ωB97M(2) with measured sublimation enthalpies and rev-vdW-DF2's formation energy of the solid run on the reaction 2 Ru(Me-amd)2(CO)2(g) + 4 SiHCl3(g) → Ru2Si3(s) + SiCl4(g) + 4 CH3NCCH2(g) + 4 HCN(g) + 4 CO(g) + 4 H2(g) + 8 HCl(g), Me-amd: N,N'-dimethylacetamidinate (remark: the same calculation in ωB97M-V missed its lab check) finished: ΔH_r at 298 K = 17.91 eV
PBE0-D3(BJ)//ωB97X-D3(BJ) run on gas-phase dissociative ionization e⁻ + Si(O)MeF → Si(O)Me + F⁺ + 2 e⁻ (remark: not checked against measurements) finished: thermochemical threshold E_th(0 K) = 23.64 eV
r2SCAN-D4//ωB97X-D3(BJ) run on gas-phase dissociative ionization e⁻ + Htfac → CF3C(OH)CHCO + CH3⁺ + 2 e⁻, parent molecule: trifluoroacetylacetone (enol) finished: thermochemical threshold E_th(0 K) = 13.77 eV
PBEsol on HSE06 geometries run on sinoite (N2OSi2), P substitutional on Si, charge -2, spin 1/2, about C1 symmetry, nucleus: Si with 1 O at 1.62 Å and 3 N at 1.72 to 1.74 Å, 2.74 Å from the atom with the most spin (remark: this charge is never the stable one) finished: Voronoi spin population of the atom = 0.008 electrons
rev-vdW-DF2 run on N2H4* on Ru(0001) with C5H5 preadsorbed at 1.3 nm⁻², slab area 1.59 × 10⁻¹⁴ cm² per cell (remark: this method missed its lab check on clean surfaces; the clean surface's cell may differ in width) finished: change in adsorption energy relative to the clean surface (positive = weaker binding) = 0.29 eV
ωB97M-V//r2SCAN+rVV10 run on a-Si3N4 with 4.3 NH2/nm² and 4.3 NH/nm², reaction N-H* + Ru(PhEt)(Et-chd) → N-Ru(PhEt)(Et-chd·H)* (Ru(PhEt)(Et-chd) = (1-ethyl-1,4-cyclohexadiene)(ethylbenzene)ruthenium), 1.16 nm² of surface per supercell (remark: r2SCAN+rVV10 missed its lab check on barriers; a lower path may exist; its edge-sharing tetrahedra may be unusually reactive; one patch of a glass that a learned potential made; the slab has a lower form) finished: transition-state energy relative to the separated reactants = 1.14 eV
PBE0-D3(BJ)/SMD//B3LYP-D4 run on the aqueous cleavage of the Si-N bond of SiCl(OH)2-NHSiH3 (a cluster model of nitride with leftover Cl) by water, 3 further explicit waters, in pure water, associative path (remark: this method missed its lab check; in ωB97M-V/SMD it lies below a neighboring minimum, so is no barrier from that side) finished: Gibbs energy ΔG of transition state 2 (transfer of hydrogen) relative to the infinitely separated reactants at 25 °C = 45.6 kJ mol⁻¹, G(TS3, H transfer) − G(isolated reactants) at 25 °C = 49.2 kJ mol⁻¹
ωB97M-V/C-PCM//B3LYP-D4 run on H3O⁺-promoted acid hydrolysis of the Si-Br bond of the halogen-etched Si model cluster Si(SiH3)3-Br in water, 3 additional explicit water molecules, 1 M etchant, associative mechanism (remark: this method missed its lab check; a structure keeps a stray imaginary mode; probably too high, as the hydronium must stay beside the bond) finished: G_rel of the reactant complex (RC) at 25 °C, with the infinitely separated reactants set to zero = 38.1 kJ mol⁻¹